Relaxed structures from a DFT study of interstitial H near the interface of HfO2 on Ge(001)

They can include metastable forms and reference structures, such as a clean host or a free molecule. Learned potentials proposed many of the starting structures, and made any amorphous part.

A periodic cell (Ge88H5Hf37O86, net moment 1 μB), relaxed in HSE06:
216
Lattice="11.3521 0 0 0 11.3521 0 -0.0988 -0.4446 27.7928" pbc="T T T"
Ge 0.342 2.394 0.495
Ge 8.16 5.488 0.539
Ge 5.876 7.919 0.513
Ge 11.12 8.706 0.492
Ge 2.649 0.013 0.641
Ge 3.281 4.957 0.648
Ge 5.096 3.197 0.656
Ge 8.83 11.209 0.7
Ge 9.824 6.976 1.705
Ge 7.086 9.753 1.731
Ge 4.194 6.858 1.931
Ge 4.196 1.346 1.95
Ge 1.446 4.051 1.952
Ge 6.923 4.058 2.034
Ge 1.306 9.86 2.007
Ge 10.088 1.354 2.092
Ge 11.285 5.567 3.175
Ge 5.668 11.199 3.205
Ge 2.782 8.375 3.279
Ge 8.482 8.379 3.26
Ge 8.483 2.715 3.354
Ge 2.77 2.644 3.458
Ge 5.63 5.568 3.453
Ge 0.016 11.229 3.538
Ge 7.065 1.241 4.7
Ge 9.898 4.196 4.716
Ge 1.349 6.947 4.67
Ge 4.234 9.817 4.685
Ge 4.199 4.114 4.799
Ge 7.073 7.022 4.77
Ge 9.86 9.775 4.769
Ge 1.414 1.29 4.926
Ge 5.662 2.688 6.138
Ge 2.766 5.565 6.131
Ge 11.312 8.359 6.134
Ge 11.294 2.768 6.186
Ge 8.492 5.603 6.17
Ge 5.638 8.434 6.157
Ge 2.87 11.204 6.227
Ge 8.463 11.228 6.152
Ge 4.181 6.998 7.535
Ge 4.28 1.314 7.623
Ge 9.865 1.321 7.569
Ge 7.056 4.148 7.55
Ge 1.378 4.182 7.584
Ge 9.906 7 7.613
Ge 1.376 9.779 7.561
Ge 7.059 9.852 7.581
Ge 11.304 -0.123 8.948
Ge 5.601 5.578 8.94
Ge 5.697 -0.095 9.037
Ge 2.819 2.77 8.974
Ge 8.485 2.772 8.99
Ge -0.024 5.582 9.011
Ge 2.776 8.38 8.997
Ge 8.495 8.473 8.997
Ge 1.385 1.309 10.312
Ge 7.019 7.04 10.308
Ge 7.122 1.35 10.437
Ge 4.192 4.213 10.434
Ge 9.929 4.163 10.42
Ge 4.218 9.815 10.354
Ge 1.359 6.995 10.46
Ge 9.932 9.855 10.476
Ge 2.777 -0.106 11.712
Ge 8.493 5.708 11.692
Ge 0.025 2.692 11.791
Ge 5.632 2.755 11.776
Ge 5.587 8.393 11.778
Ge 8.592 0.005 11.907
Ge 2.722 5.585 11.916
Ge 0 8.441 11.934
Ge 7.177 4.167 13.019
Ge 4.111 1.373 13.114
Ge 7.007 9.937 13.081
Ge 1.275 4.138 13.309
Ge 9.875 7.006 13.31
Ge 4.099 7.077 13.299
Ge 1.357 10.011 13.283
Ge 10.063 1.386 13.419
Ge 5.842 5.715 14.303
Ge 5.462 -0.119 14.432
Ge 8.962 3.337 14.471
Ge 10.729 5.078 14.52
Ge 8.204 8.402 14.509
Ge 2.666 2.608 14.656
O 6.787 7.255 14.703
Ge 3.051 8.901 14.71
O 4.313 10.11 15.274
H 6.267 0.558 15.549
Ge -0.004 0.781 15.518
O 1.729 1.387 15.652
O 3.798 3.227 15.784
H 11.178 5.345 15.944
O 8.189 3.151 16.017
O 5.824 5.304 16.03
O 11.26 10.517 16.111
O 8.063 8.864 16.233
O 2.981 5.796 16.286
O 2.548 8.575 16.338
O 10.632 1.865 16.682
O 8.466 6.014 16.688
Hf 6.645 7.189 16.842
O -0.04 7.89 17.076
O 5.032 8.175 17.184
Hf 7.397 4.255 17.445
Hf 4.015 4.509 17.376
O 8.077 0.539 17.479
O 4.392 0.658 17.454
Hf 1.823 6.92 17.452
O 5.697 3.113 17.604
Hf 4.122 9.875 17.634
O 2.134 10.733 17.722
O 0.264 5.631 17.911
Hf 2.57 1.291 17.983
O 2.292 3.305 17.981
Hf 0.342 9.698 17.974
Hf 6.297 1.241 18.099
Hf 8.196 9.907 18.124
Hf 9.835 6.779 18.195
O 6.175 10.375 18.247
Hf 9.729 1.607 18.424
O 5.854 5.723 18.352
O 7.691 7.785 18.523
O 10.033 10.941 18.562
O 8.006 2.724 18.846
O 2.844 5.645 18.838
H 0.654 1.269 18.906
O 1.889 8.352 18.921
O 10.507 3.456 19.049
O 8.318 5.279 18.952
O 9.959 8.689 19.029
Hf 0.991 4.255 19.212
O 4.066 9.907 19.638
O 2.894 1.11 19.95
Hf 6.82 6.51 19.929
O 5.827 0.996 19.992
O 4.248 3.723 20.024
O 10.244 6.163 20.105
O 0.616 10.327 20.059
O 7.942 10.295 20.128
Hf 9.153 4.165 20.451
O 6.049 8.229 20.548
O 10.155 1.273 20.663
Hf 9.884 10.096 20.723
Hf 5.887 10.292 20.708
O 1.239 2.918 20.789
Hf 3.436 5.426 20.838
Hf 2.472 9.133 20.757
O 1.326 5.435 20.927
Hf 0.951 0.91 20.992
Hf 4.47 2.076 21.061
O 7.896 5.545 21.328
O 3.401 7.388 21.275
O 5.406 5.805 21.449
O 10.508 4.379 21.922
Hf 10.931 6.65 21.936
O 9.512 8.443 21.875
O 8.146 3.103 21.959
O 0.879 8.279 22.012
O 4.188 9.588 22.072
O 1.978 10.806 22.11
O 5.375 0.364 22.365
Hf 5.154 7.798 22.406
O 10.804 10.952 22.369
O 3.159 1.767 22.548
O 8.155 0.291 22.55
Hf 1.01 3.953 22.559
O 3.05 4.454 22.589
Hf 9.492 1.664 22.687
O 5.348 3.16 22.677
Hf 6.809 4.543 22.711
O 6.729 9.293 22.735
O 0.337 1.939 23.073
Hf 3.602 -0.135 23.398
O 9.536 6.425 23.425
O 6.747 6.759 23.352
O 0.766 5.82 23.495
Hf 0.623 9.697 23.457
Hf 8.379 8.178 23.644
Hf 6.741 -0.199 23.911
Hf 3.759 3.263 24.056
O 4.588 7.493 24.328
O 2.481 9.688 24.268
O 9.54 3.379 24.436
O 10.36 8.915 24.459
O 1.679 3.635 24.599
O 7.3 4.661 24.633
O 9.671 0.922 24.682
O 4.943 10.465 24.75
O 2.897 1.373 24.936
O 8.049 9.88 24.893
O 7.027 1.529 24.982
O 4.736 4.737 24.969
O 0.418 -0.323 25.125
Hf 0.905 1.657 25.063
Hf 9.276 5.362 25.092
Hf 6.042 6.299 25.278
Hf 1.401 5.692 25.444
O 8.077 7.024 25.476
Hf 3.644 8.804 25.635
Hf 9.826 10.486 25.617
Hf 8.621 2.259 25.82
O 2.187 7.447 25.82
O 10.95 5.696 26.13
O 11.01 2.284 26.652
O 5.24 7.791 26.676
O 8.6 4.097 26.941
O 2.468 4.768 26.901
O 8.667 0.418 27.029
H 5.469 2.344 27.045
H 0.402 7.888 27.008
O 3.322 9.911 27.277
O 6.704 6.034 27.635
O 9.919 9.618 27.621
O 1.468 0.789 27.659

A periodic cell (Ge88H5Hf37O86, charge -1), relaxed in HSE06:
216
Lattice="11.3521 0 0 0 11.3521 0 -0.0988 -0.4446 27.7928" pbc="T T T"
Ge 0.354 2.388 0.498
Ge 8.166 5.484 0.538
Ge 5.882 7.914 0.511
Ge 11.125 8.702 0.49
Ge 2.661 0.005 0.644
Ge 3.289 4.953 0.647
Ge 5.102 3.191 0.656
Ge 8.837 11.209 0.698
Ge 9.832 6.97 1.706
Ge 7.096 9.746 1.732
Ge 4.206 6.849 1.935
Ge 4.207 1.338 1.953
Ge 1.458 4.043 1.956
Ge 6.933 4.05 2.033
Ge 1.318 9.847 2.006
Ge 10.099 1.346 2.095
Ge 11.293 5.559 3.178
Ge 5.677 11.189 3.21
Ge 2.792 8.363 3.285
Ge 8.492 8.37 3.263
Ge 8.492 2.706 3.358
Ge 2.781 2.635 3.462
Ge 5.642 5.558 3.456
Ge 0.028 11.216 3.537
Ge 7.076 1.23 4.706
Ge 9.908 4.187 4.721
Ge 1.359 6.934 4.678
Ge 4.245 9.804 4.692
Ge 4.211 4.102 4.803
Ge 7.085 7.011 4.776
Ge 9.875 9.762 4.772
Ge 1.425 1.276 4.928
Ge 5.671 2.674 6.147
Ge 2.777 5.549 6.138
Ge 11.324 8.347 6.144
Ge 11.305 2.754 6.189
Ge 8.504 5.592 6.179
Ge 5.651 8.422 6.164
Ge 2.878 11.19 6.235
Ge 8.478 11.216 6.155
Ge 4.188 6.988 7.54
Ge 4.289 1.299 7.633
Ge 9.875 1.311 7.576
Ge 7.064 4.137 7.558
Ge 1.388 4.162 7.59
Ge 9.918 6.987 7.627
Ge 1.386 9.767 7.576
Ge 7.079 9.841 7.585
Ge 5.609 5.565 8.946
Ge 5.712 -0.114 9.039
Ge 11.311 -0.13 8.96
Ge 2.822 2.746 8.989
Ge 8.492 2.76 9
Ge -0.007 5.564 9.019
Ge 2.789 8.364 9.008
Ge 8.515 8.471 9.011
Ge 1.412 1.269 10.34
Ge 7.031 7.032 10.307
Ge 7.133 1.332 10.448
Ge 9.944 4.145 10.43
Ge 4.202 4.192 10.44
Ge 4.233 9.809 10.36
Ge 1.361 6.98 10.471
Ge 9.968 9.832 10.502
Ge 8.51 5.71 11.686
Ge 2.759 11.154 11.741
Ge 0.032 2.661 11.804
Ge 5.638 2.737 11.786
Ge 5.586 8.368 11.782
Ge 8.61 -0.008 11.919
Ge 2.741 5.575 11.916
Ge 0.096 8.477 11.963
Ge 7.157 4.202 13.01
Ge 4.086 1.347 13.093
Ge 7 9.933 13.075
Ge 1.27 4.135 13.304
Ge 9.902 7.034 13.276
Ge 4.063 7.098 13.326
Ge 1.196 10.201 13.404
Ge 10.023 1.42 13.453
Ge 5.814 5.737 14.29
Ge 5.449 -0.121 14.426
Ge 8.927 3.371 14.452
Ge 10.713 5.092 14.496
Ge 8.21 8.405 14.501
Ge 2.648 2.589 14.651
O 6.792 7.257 14.701
Ge 2.97 8.964 14.655
O 4.312 10.101 15.273
H 6.259 0.557 15.544
Ge -0.05 0.797 15.513
O 1.697 1.396 15.678
O 3.772 3.203 15.799
H 11.167 5.357 15.918
O 8.166 3.17 16.01
O 5.81 5.312 16.024
O 8.053 8.866 16.234
O 11.175 10.561 16.185
O 2.958 5.786 16.277
O 2.554 8.577 16.318
O 10.616 1.897 16.697
O 8.458 6.02 16.694
Hf 6.64 7.194 16.83
O -0.053 7.903 17.076
O 5.02 8.157 17.212
O 4.374 0.646 17.433
Hf 7.384 4.261 17.442
Hf 4.002 4.511 17.363
Hf 1.814 6.936 17.433
O 8.066 0.538 17.469
O 5.685 3.111 17.596
Hf 4.086 9.858 17.586
O 2.111 10.731 17.713
Hf 2.552 1.294 17.943
O 0.255 5.644 17.91
O 2.283 3.311 17.99
Hf 0.312 9.711 17.987
Hf 6.278 1.237 18.065
Hf 8.188 9.91 18.123
Hf 9.826 6.788 18.191
O 6.161 10.369 18.255
Hf 9.717 1.62 18.42
O 5.85 5.717 18.352
O 7.685 7.787 18.521
O 10.001 10.959 18.617
O 7.999 2.732 18.845
O 2.838 5.657 18.83
H 0.646 1.269 18.903
O 1.875 8.352 18.918
O 8.316 5.282 18.952
O 9.942 8.701 19.03
O 10.504 3.464 19.057
Hf 0.984 4.269 19.207
O 4.04 9.907 19.607
O 2.888 1.121 19.927
Hf 6.816 6.509 19.919
O 5.812 1.008 19.962
O 4.246 3.738 20.018
O 10.236 6.173 20.107
O 0.605 10.332 20.066
O 7.916 10.294 20.13
Hf 9.147 4.166 20.45
O 6.044 8.231 20.542
Hf 5.854 10.294 20.647
O 10.161 1.295 20.681
Hf 2.466 9.136 20.742
Hf 9.859 10.127 20.737
O 1.243 2.931 20.787
Hf 3.43 5.438 20.828
O 1.321 5.449 20.926
Hf 0.96 0.92 20.98
Hf 4.461 2.084 21.034
O 7.887 5.542 21.325
O 3.4 7.396 21.275
O 5.4 5.813 21.448
O 10.505 4.384 21.922
Hf 10.93 6.659 21.931
O 9.515 8.454 21.879
O 8.147 3.103 21.967
O 0.883 8.28 22.013
O 4.199 9.596 22.048
O 1.986 10.81 22.099
O 5.39 0.365 22.34
Hf 5.162 7.803 22.399
O 10.817 10.961 22.376
O 8.196 0.268 22.539
O 3.163 1.766 22.533
Hf 1.008 3.963 22.554
O 3.048 4.459 22.58
Hf 9.505 1.673 22.689
O 5.346 3.16 22.663
Hf 6.804 4.544 22.711
O 6.739 9.273 22.755
O 0.345 1.95 23.071
Hf 3.615 -0.133 23.378
O 9.537 6.427 23.423
O 6.748 6.75 23.352
Hf 0.632 9.701 23.449
O 0.766 5.827 23.496
Hf 8.383 8.181 23.646
Hf 6.754 -0.208 23.879
Hf 3.76 3.264 24.039
O 4.593 7.496 24.324
O 2.495 9.691 24.254
O 9.555 3.383 24.438
O 10.373 8.916 24.46
O 1.684 3.641 24.596
O 7.308 4.657 24.634
O 9.698 0.93 24.686
O 4.954 10.471 24.734
O 2.902 1.378 24.922
O 8.063 9.889 24.892
O 7.053 1.524 24.953
O 4.744 4.736 24.953
O 0.435 -0.324 25.127
Hf 0.908 1.658 25.056
Hf 9.281 5.364 25.089
Hf 6.046 6.298 25.273
Hf 1.408 5.696 25.44
O 8.08 7.025 25.477
Hf 3.653 8.808 25.625
Hf 9.839 10.488 25.616
Hf 8.63 2.258 25.815
O 2.194 7.453 25.812
O 10.955 5.698 26.127
O 11.027 2.285 26.655
O 5.244 7.788 26.673
O 8.608 4.094 26.939
O 2.478 4.777 26.9
O 8.676 0.422 27.027
H 5.473 2.339 27.044
H 0.399 7.886 27.002
O 3.337 9.916 27.269
O 6.71 6.029 27.632
O 9.928 9.619 27.618
O 1.48 0.782 27.665

A periodic cell (Ge88H4Hf37O86), relaxed in r2SCAN:
215
Lattice="11.3521 0 0 0 11.3521 0 -0.0988 -0.4446 27.7928" pbc="T T T"
Ge 0.399 2.425 0.525
Ge 8.23 5.491 0.546
Ge 5.936 7.901 0.5
Ge 11.171 8.718 0.519
Ge 2.694 0.035 0.623
Ge 3.357 4.974 0.614
Ge 5.169 3.205 0.662
Ge 8.854 11.252 0.719
Ge 9.87 6.993 1.724
Ge 7.124 9.759 1.728
Ge 4.247 1.356 1.945
Ge 1.51 4.094 1.94
Ge 4.244 6.869 1.932
Ge 6.985 4.071 2.049
Ge 1.359 9.884 2.013
Ge 10.135 1.372 2.11
Ge 11.334 5.584 3.191
Ge 5.705 11.202 3.215
Ge 2.829 8.389 3.288
Ge 8.52 8.395 3.273
Ge 8.53 2.724 3.384
Ge 2.821 2.669 3.451
Ge 5.674 5.578 3.464
Ge 0.055 11.238 3.551
Ge 7.101 1.242 4.72
Ge 9.946 4.209 4.738
Ge 1.393 6.964 4.691
Ge 4.274 9.827 4.706
Ge 4.24 4.127 4.817
Ge 7.109 7.035 4.786
Ge 9.899 9.785 4.789
Ge 1.457 1.312 4.923
Ge 5.694 2.691 6.159
Ge -0.011 2.776 6.207
Ge 2.802 5.573 6.158
Ge 8.527 5.614 6.187
Ge -0.006 8.368 6.158
Ge 5.673 8.441 6.183
Ge 2.894 11.216 6.237
Ge 8.495 11.228 6.181
Ge 4.301 1.318 7.639
Ge 9.902 1.329 7.586
Ge 1.411 4.191 7.621
Ge 7.089 4.156 7.567
Ge 4.209 7.011 7.567
Ge 9.933 7.008 7.638
Ge 1.405 9.792 7.588
Ge 7.092 9.852 7.62
Ge -0.029 -0.117 8.978
Ge 2.847 2.764 9.013
Ge 8.518 2.778 9.006
Ge -0.005 5.59 9.043
Ge 5.631 5.579 8.965
Ge 2.797 8.389 9.03
Ge 8.522 8.464 9.044
Ge 5.707 -0.094 9.057
Ge 1.41 1.3 10.353
Ge 7.145 1.353 10.438
Ge 7.045 7.019 10.361
Ge 4.23 9.833 10.395
Ge 4.235 4.206 10.467
Ge 9.945 4.171 10.457
Ge 1.356 7.01 10.495
Ge 9.965 9.848 10.516
Ge 2.763 -0.138 11.768
Ge 0.019 2.679 11.82
Ge 5.711 2.776 11.816
Ge 8.507 5.69 11.775
Ge 5.591 8.378 11.802
Ge 8.579 -0.002 11.91
Ge 2.737 5.578 11.914
Ge 0.061 8.487 12
Ge 4.173 1.369 13.083
Ge 7.008 9.923 13.106
Ge 7.177 4.201 13.178
Ge 1.284 4.144 13.322
Ge 4.057 7.09 13.312
Ge 9.976 1.418 13.428
Ge 9.891 7.036 13.35
Ge 1.244 10.17 13.408
Ge 5.446 -0.148 14.444
Ge 5.769 5.757 14.361
Ge 2.679 2.554 14.597
Ge 9.018 3.373 14.579
Ge 10.771 5.115 14.56
Ge 8.173 8.395 14.574
Ge 2.98 8.93 14.649
O 6.708 7.292 14.788
Ge 0.057 0.545 15.259
O 4.317 10.057 15.297
O 1.825 1.14 15.4
H 6.235 0.555 15.552
H 11.198 5.36 15.996
O 3.506 2.944 16.097
O 5.696 5.318 16.098
O 10.993 10.451 16.14
O 8.504 3.08 16.287
O 2.856 5.717 16.319
O 2.499 8.576 16.309
O 7.996 8.842 16.311
O 10.991 1.793 16.511
O 8.328 5.981 16.72
Hf 6.543 7.222 16.928
O 11.24 7.944 17.131
O 7.91 0.505 17.206
O 4.887 8.121 17.339
O 4.33 0.602 17.355
O 5.635 3.1 17.523
Hf 7.344 4.295 17.497
Hf 3.892 4.502 17.492
Hf 1.732 6.95 17.452
Hf 2.543 1.418 17.578
Hf 3.93 9.841 17.601
O 1.96 10.878 17.616
Hf 9.52 1.743 17.816
Hf 6.189 1.219 18.017
O 0.145 5.666 17.952
Hf 0.205 9.81 18.01
O 2.058 3.362 18.061
Hf 8.164 9.989 18.132
Hf 9.742 6.909 18.194
O 6.093 10.346 18.282
O 5.87 5.695 18.445
O 9.932 -0.075 18.57
O 7.681 7.747 18.577
O 7.842 2.62 18.842
O 2.771 5.764 18.845
O 1.842 8.483 18.872
O 9.83 8.939 18.938
O 10.409 3.234 18.962
O 8.379 5.146 19.021
Hf 0.764 4.263 19.267
O 3.949 9.981 19.607
O 2.668 1.21 19.686
O 4.134 3.809 19.794
O 5.633 1.024 19.905
Hf 6.868 6.435 20.01
O 10.167 6.566 20.072
O 7.834 10.425 20.112
O 0.499 10.509 20.08
Hf 8.956 3.743 20.47
O 6.08 8.201 20.564
Hf 5.788 10.285 20.588
Hf 4.222 2.118 20.791
O 1.195 2.938 20.807
Hf 3.348 5.477 20.798
Hf 2.432 9.135 20.751
O 10.201 1.357 20.945
O 1.218 5.515 20.93
Hf 9.743 10.389 20.884
Hf 1 0.931 21.187
O 7.79 5.22 21.338
O 3.37 7.406 21.265
O 5.333 5.78 21.455
O 10.428 4.353 21.679
Hf 10.891 6.736 21.862
O 9.521 8.6 21.912
O 0.898 8.272 22.014
O 4.24 9.561 22.02
O 8.051 2.889 22.125
O 2.045 10.729 22.098
O 5.478 0.3 22.328
O 3.05 1.65 22.366
Hf 5.173 7.758 22.402
O 8.419 -0.003 22.515
O 5.218 3.053 22.462
O 2.933 4.377 22.465
O 10.948 10.962 22.519
Hf 0.882 3.984 22.572
Hf 9.516 1.612 22.849
Hf 6.672 4.407 22.805
O 6.757 9.196 22.835
O 0.38 1.958 23.125
Hf 3.696 -0.171 23.344
O 9.502 6.426 23.336
O 6.781 6.683 23.321
O 0.662 5.797 23.526
Hf 0.694 9.634 23.52
Hf 8.413 8.203 23.648
Hf 6.808 -0.269 23.837
Hf 3.709 3.202 23.898
O 2.598 9.656 24.231
O 4.62 7.451 24.328
O 9.721 3.398 24.438
O 10.428 8.858 24.519
O 1.7 3.637 24.595
O 4.917 4.657 24.594
O 7.349 1.521 24.728
O 7.42 4.598 24.678
O 5.036 10.478 24.745
O 9.929 0.939 24.808
O 2.948 1.358 24.815
O 8.13 9.893 24.936
Hf 9.355 5.383 25.032
Hf 0.916 1.604 25.105
Hf 6.129 6.271 25.24
O 0.554 10.944 25.223
Hf 1.415 5.677 25.44
O 8.114 7.015 25.462
Hf 3.696 8.775 25.637
Hf 9.91 10.444 25.669
Hf 8.768 2.298 25.847
O 2.198 7.452 25.773
O 10.985 5.693 26.175
O 11.054 2.339 26.687
O 5.293 7.754 26.653
O 2.666 4.802 26.807
O 8.698 0.454 27.035
H 5.545 2.373 27.042
O 8.686 4.093 26.959
H 0.421 7.913 27.013
O 3.354 9.916 27.254
O 1.539 0.846 27.622
O 6.752 6 27.613
O 9.963 9.642 27.657
